Simulation summary

Formula	Space group	Method	Remark	ΔE_mix vs. I4/m MoV₄ and I4/m WV₄ [meV/atom]
ordered Mo₀.₅W₀.₅V₄	P1̄	r2SCAN+SOC	doubtful: it includes the strain energy of another functional's geometry	1.016